Simulation summary

formula, system, theory, attractive force drawing OSiF3 back to the surface after 11.96 fs [eV/Å], attractive force drawing OSiF3 back to the surface after 22.94 fs [eV/Å], attractive force drawing OSiF3 back to the surface after 37.41 fs [eV/Å], attractive force drawing OSiF3 back to the surface after 53.76 fs [eV/Å], attractive force drawing OSiF3 back to the surface after 80.18 fs [eV/Å], attractive force drawing OSiF3 back to the surface after 106.7 fs [eV/Å]
"α-cristobalite SiO2(101) with 4.9 F per nm², then modified (O replaced by 2 F: 3.7 per nm²)", "recoil ejection of OSiF3 from the surface, kick along the outward normal to the group OSiF3 as a whole, which has 1 O-Si bond to the surface and whose O lies 2.54 Å below the highest atom, 1.63 nm² cell at 0 K, one trajectory after a recoil of 13.1 eV", r2SCAN molecular dynamics, 5.33, 5.77, 5.82, 4.56, 0.40, 0.07